zinc-blende InP (space group F-43m)
functional: TASK
electron effective mass m*: 0.12 m0
experiment: electron mass 0.078 m_e (298 K)

gold chloride (AuCl) (space group P4<sub>2</sub>/ncm)
functional: PBE+D3(BJ)
remark: doubtful
electron effective mass m*: 0.81 m0

indium gallium aluminum nitride (In<sub>6</sub>GaAlN<sub>8</sub>) (space group P3m1), [0001] axis strained uniaxially by -4.5%
functional: PBEsol
electron effective mass m*: 0.06 m0

Na<sub>2</sub>Zn<sub>2</sub>SiSe (space group P4mm)
functional: PBEsol
remark: doubtful: the gap is so narrow that the bands may be inverted
electron effective mass m*: 0.12 m0

bismuth iron aluminum oxide (BiFe<sub>2</sub>AlO<sub>6</sub>) (space group R3), (0001) biaxial strain, ε = -4.5%
functional: PBE
remark: doubtful
electron effective mass m*: 2.18 m0

calcium aluminum hafnium oxide (CaAl<sub>2</sub>HfO<sub>6</sub>) (space group Imm2)
functional: PBEsol
electron effective mass m*: 1.09 m0

lead calcium iodide (Pb<sub>2</sub>CaI<sub>6</sub>) (space group P3m1)
functional: PBEsol+D3
electron effective mass m*: 0.33 m0

In<sub>2</sub>Al<sub>8</sub>P<sub>5</sub>Sb<sub>5</sub> (space group Cm), ε = +4.5% along [010], all other strain components zero
functional: PBE
electron effective mass m*: 0.10 m0

indium gallium oxide (InGaO<sub>3</sub>) (space group Cm), ε = +3% along [001], all other strain components zero
functional: PBEsol
electron effective mass m*: 0.17 m0

YNbO4 (space group P-4m2)
functional: SCAN
remark: doubtful
electron effective mass m*: 0.70 m0

wurtzite AlN, (10-10) biaxial strain, ε = +0.5%
functional: PBEsol
electron effective mass m*: 0.29 m0

aluminum indium gallium nitride (AlIn<sub>2</sub>Ga<sub>3</sub>N<sub>6</sub>) (space group Cm), [100] axis strained uniaxially by +1.5%
functional: PBE
electron effective mass m*: 0.12 m0